gaseous WOCl4(OH2)⁺ (doublet, cation of: aquatetrachlorooxotungsten) was studied in ωB97X-D3(BJ), where its zero-point energy correction equals 0.924 eV.

gaseous Y(EtCp)3⁺ (doublet, cation of: tris(ethylcyclopentadienyl)yttrium) was studied in ωB97X-D3(BJ), where its zero-point energy correction equals 11.560 eV.

Within ωB97X-D3(BJ), gaseous CH2I2⁺ (doublet, rearranged, cation of: diiodomethane) is found to have a zero-point energy correction of 0.752 eV, a harmonic frequency of the softest vibrational mode of 150 cm^-1 and a largest harmonic wavenumber of 3279 cm^-1.

gaseous Mo(OMe)⁺ (quintet, cation of: methoxomolybdenum) was studied in ωB97X-D3(BJ), where its zero-point energy correction equals 1.111 eV, its harmonic frequency of the softest vibrational mode equals 63 cm^-1 and its largest harmonic wavenumber equals 3184 cm^-1.

Within ωB97X-D3(BJ), gaseous WO2I⁺ (singlet, cation of: iododioxotungsten) is found to have a zero-point energy correction of 0.200 eV.

Within ωB97X-D3(BJ), gaseous Ti(CH2SiMe3)Cl3 (name: trichloro(trimethylsilylmethyl)titanium) is found to have a zero-point energy correction of 3.876 eV.

gaseous HfCl(OMe)2 (name: chlorodimethoxohafnium) was studied in ωB97X-D3(BJ), where its zero-point energy correction equals 2.291 eV.

gaseous AsH2(tBu)⁺ (doublet, cation of: (tert-butyl)arsine) was studied in ωB97X-D3(BJ), where its zero-point energy correction equals 3.743 eV.

Within ωB97X-D3(BJ), gaseous InH2(PH3) (name: dihydrido(phosphine)indium) is found to have a zero-point energy correction of 1.021 eV, a harmonic frequency of the softest vibrational mode of 109 cm^-1 and a largest harmonic wavenumber of 2518 cm^-1.

Within ωB97X-D3(BJ), gaseous BCl(NH2)2 (name: diaminochloroborane) is found to have a zero-point energy correction of 1.617 eV, a harmonic frequency of the softest vibrational mode of 321 cm^-1 and a largest harmonic wavenumber of 3752 cm^-1.

Within ωB97X-D3(BJ), gaseous GaMeBr⁻ (singlet, anion of: bromo(methyl)gallium) is found to have a zero-point energy correction of 0.944 eV, a harmonic frequency of the softest vibrational mode of 104 cm^-1 and a largest harmonic wavenumber of 3092 cm^-1.

Within ωB97X-D3(BJ), gaseous GeCl(NH2)2⁻ (singlet, anion of: diamidochlorogermanium) is found to have a zero-point energy correction of 1.408 eV, a harmonic frequency of the softest vibrational mode of 123 cm^-1 and a largest harmonic wavenumber of 3597 cm^-1.

Within ωB97X-D3(BJ), gaseous Cu(NH2)(acac)⁺ (singlet, cation of: (acetylacetonato)(amido)copper) (remark: a ground state's spin is unsure) is found to have a zero-point energy correction of 3.751 eV.

Within ωB97X-D3(BJ), gaseous S2 (name: disulfur) is found to have a zero-point energy correction of 0.048 eV and an ωe of 782 cm^-1.

gaseous Zr(NH2)2(NMe2)2⁺ (doublet, cation of: diamidobis(dimethylamido)zirconium) was studied in ωB97X-D3(BJ), where its zero-point energy correction equals 5.778 eV.

Within ωB97X-D3(BJ), gaseous SnMe(OMe)3⁻ (doublet, anion of: trimethoxo(methyl)tin) is found to have a zero-point energy correction of 4.292 eV.

Within ωB97X-D3(BJ), gaseous MoI5⁺ (triplet, rearranged, cation of: molybdenum pentaiodide) (remark: a ground state's spin is unsure) is found to have a zero-point energy correction of 0.109 eV, a harmonic frequency of the softest vibrational mode of 24 cm^-1 and a largest harmonic wavenumber of 326 cm^-1.

gaseous GaMe(dmae)⁺ (singlet, cation of: (2-dimethylaminoethoxo)(methyl)gallium) was studied in ωB97X-D3(BJ), where its zero-point energy correction equals 5.004 eV.

gaseous BeS⁺ (doublet, cation of: beryllium monosulfide) was studied in ωB97X-D3(BJ), where its zero-point energy correction equals 0.055 eV and its ωe equals 886 cm^-1.

Within ωB97X-D3(BJ), gaseous Ru(CO)3(NMe3)⁻ (doublet, anion of: tricarbonyl(trimethylamine)ruthenium) is found to have a zero-point energy correction of 3.991 eV.

gaseous TiCpH3⁻ (doublet, anion of: (cyclopentadienyl)trihydridotitanium) was studied in ωB97X-D3(BJ), where its zero-point energy correction equals 2.707 eV.

Within ωB97X-D3(BJ), gaseous SnF4(PH3)⁺ (doublet, in loosely held pieces, cation of: tetrafluoro(phosphine)tin) is found to have a zero-point energy correction of 0.934 eV.

gaseous CoMe(CO)2⁺ (doublet, cation of: dicarbonyl(methyl)cobalt) was studied in ωB97X-D3(BJ) (remark: a ground state's spin is unsure), where its zero-point energy correction equals 1.391 eV.

Within ωB97X-D3(BJ), gaseous GaMe(SiMe3)⁻ (singlet, anion of: methyl(trimethylsilyl)gallium) is found to have a zero-point energy correction of 3.938 eV.

gaseous SiF4⁺ (doublet, cation of: silicon tetrafluoride) was studied in ωB97X-D3(BJ), where its zero-point energy correction equals 0.307 eV, its harmonic frequency of the softest vibrational mode equals 192 cm^-1 and its largest harmonic wavenumber equals 1182 cm^-1.

gaseous VCl3(SMe) (name: trichloro(methanethiolato)vanadium) was studied in ωB97X-D3(BJ), where its zero-point energy correction equals 1.196 eV.

gaseous TiCl3(O2CH)⁺ (doublet, rearranged, cation of: trichloro(formato)titanium) was studied in ωB97X-D3(BJ), where its zero-point energy correction equals 0.753 eV, its harmonic frequency of the softest vibrational mode equals 34 cm^-1 and its largest harmonic wavenumber equals 3053 cm^-1.

Within ωB97X-D3(BJ), gaseous AsH2Br⁻ (doublet, anion of: bromoarsine) is found to have a zero-point energy correction of 0.386 eV.

Within ωB97X-D3(BJ), gaseous ZnEt2(SMe2)⁺ (doublet, cation of: (dimethyl sulfide)diethylzinc) is found to have a zero-point energy correction of 5.602 eV.

gaseous Rh(EtCp)(C2H4)2⁺ (doublet, cation of: (ethylcyclopentadienyl)bis(ethylene)rhodium) was studied in ωB97X-D3(BJ), where its zero-point energy correction equals 6.852 eV.

gaseous MnBr(CO)3⁻ (doublet, anion of: bromotricarbonylmanganese) was studied in ωB97X-D3(BJ), where its zero-point energy correction equals 0.685 eV, its harmonic frequency of the softest vibrational mode equals 39 cm^-1 and its largest harmonic wavenumber equals 2056 cm^-1.

Within ωB97X-D3(BJ), gaseous BiOF (name: fluorooxobismuth) is found to have a zero-point energy correction of 0.102 eV.